Calculated properties

ordered AlTa0.75Nb0.25O4 (Immm, #71)
functional: DFT-r2SCAN
average distance from Ta to its 6 nearest neighbors: 1.982 Å

ordered TaAs0.25P0.75 (Cm, #8)
functional: DFT-r2SCAN
average distance from Ta to its 6 nearest neighbors: 2.554 Å

ordered ScTa0.5Nb0.5O4 (P2, #3)
functional: DFT-PBE
average distance from Ta to its 6 nearest neighbors: 2.019 Å
average distance from Nb to its 6 nearest neighbors: 2.021 Å

wolframite-type ScTaO4 (P2/c)
functional: DFT-PBE
average distance from Ta to its 6 nearest neighbors: 2.017 Å

Ta3NbN4O4 (Cm)
functional: DFT-PBE
average distance from Ta to its 6 nearest neighbors: 2.075 Å
average distance from Nb to its 6 nearest neighbors: 2.060 Å

V2TaNbO8 (C222)
functional: DFT-PBEsol
average distance from Ta to its 6 nearest neighbors: 1.978 Å

ordered BiTa0.5Nb0.5O4 (Pm, #6)
functional: DFT-PBEsol
average distance from Ta to its 6 nearest neighbors: 2.019 Å
average distance from Nb to its 6 nearest neighbors: 2.019 Å

HfNbO8SrTa (Cm, #8)
functional: DFT-PBEsol
average distance from Ta to its 6 nearest neighbors: 1.984 Å
average distance from Nb to its 6 nearest neighbors: 2.009 Å

ordered Li2ScTa0.5Nb0.5S4 (C2/m, #12)
functional: DFT-PBE
average distance from Ta to its 6 nearest neighbors: 2.518 Å
average distance from Nb to its 6 nearest neighbors: 2.537 Å

LiO3Ta (C2/m, #12)
functional: DFT-PBEsol
average distance from Ta to its 6 nearest neighbors: 1.989 Å

ordered Ta0.75Nb0.25AsO5 (Pm, #6)
functional: DFT-PBE
average distance from Ta to its 6 nearest neighbors: 1.981 Å
average distance from Nb to its 6 nearest neighbors: 1.979 Å